DFT results

Mg2SiCO6 (R32, #155) by GGA-PBE → formation enthalpy -2.26 eV atom⁻¹
NbTiN2 (P4/mmm, #123) by GGA-PBE → formation enthalpy -1.29 eV atom⁻¹
CrMoSr2O6 (P4/mmm, #123) by DFT-LDA (remark: not the ground state) → formation enthalpy -2.85 eV atom⁻¹
TiZrCa2O6 (Fm-3m, #225) by rSCAN (remark: doubtful: it includes the strain energy of another functional's geometry) → formation enthalpy -3.43 eV atom⁻¹
PtW3S8 (P-6m2, #187) by PBE+D3(BJ) → formation enthalpy -0.66 eV atom⁻¹
CuGe2ZrO5 (P3m1) by GGA-PBE (remark: doubtful: it includes the strain energy of another functional's geometry) → formation enthalpy -1.50 eV atom⁻¹
Ge8S2Se5Te (Pm) by rev-vdW-DF2 → formation enthalpy -0.25 eV atom⁻¹
CoK2Se2 (Ibam, #72) by GGA-PBE (remark: not the ground state; doubtful: it includes the strain energy of another functional's geometry) → formation enthalpy -0.78 eV atom⁻¹
TiWTe4, nanosheet by PET-MAD-S 1.6 (machine-learned potential) → formation enthalpy -0.39 eV atom⁻¹
TaTiCN (R3m) by SCAN (remark: doubtful: it includes the strain energy of another functional's geometry) → formation enthalpy -1.23 eV atom⁻¹
TaLaSn2O6 (C2/m, #12) by GGA-PBE (remark: doubtful: it includes the strain energy of another functional's geometry) → formation enthalpy -2.31 eV atom⁻¹
Cr11Tb3C4 (Cmmm, #65) by GGA-PBE → formation enthalpy 0.10 eV atom⁻¹
MnCdCu2Cl6 (R3, #146) by MACE-MPA-0 (machine-learned potential) (remark: doubtful: it relaxed to a cell whose proportions differ from the given one's by over 8%) → formation enthalpy -0.94 eV atom⁻¹
stannite copper zinc germanium selenide (I-42m, #121) by SCAN (remark: doubtful: it includes the strain energy of another functional's geometry) → formation enthalpy -0.39 eV atom⁻¹
FeCu2SSe2 (P3m1, #156) by GGA-PBEsol → formation enthalpy -0.13 eV atom⁻¹
AlGaO3 (R3, #146) by PBEsol+D3(BJ) (remark: doubtful: it includes the strain energy of another functional's geometry) → formation enthalpy -2.54 eV atom⁻¹